At the HSE06 hybrid DFT level, a Ru-on-Al substitution in wurtzite AlN (charge -1, spin 1, about C3v symmetry, nucleus: Al with 4 N at 1.86 to 1.93 Å, 3.21 Å from the atom with the most spin, mean of 3 alike) (remark: the ground state is unsure) shows a ²⁷Al quadrupolar coupling constant of 4.71 MHz, an asymmetry of the EFG tensor of 0.82, an atomic spin population (Voronoi partitioning) of 0.003 electrons, a spin-up minus spin-down s occupation in the atom's PAW sphere of 0.001 electrons and a net p-electron spin within the atom's projector augmented-wave sphere of 0.001 electrons.
According to r2SCAN on HSE06 geometries, Mg on Al's site next to Zn on Al's site in α-Al2O3 [R-3c] (charge 0, spin 1, about C1 symmetry, nucleus: Al with 6 O at 1.83 to 2.01 Å, 1.84 Å from the atom with the most spin) has a ²⁷Al quadrupolar coupling constant of 3.00 MHz and an atomic spin population (Voronoi partitioning) of -0.006 electrons.